compound	symmetry	functional	result
ZrVO$_4$	Pc	HSE06 hybrid DFT	calculated band gap 2.53 eV
LaCuZn$_2$	R3m	DFT (PBEsol)	lowest optical phonon at the zone centre (negative if imaginary) 74.32 cm⁻¹; resistivity from phonons at 300 K (in the basal plane) 27.06 μΩ cm; resistivity from phonons at 300 K (along c) 80.90 μΩ cm; electron-phonon coupling constant λ 0.666; electrons' mean free path at 300 K 4.733 nm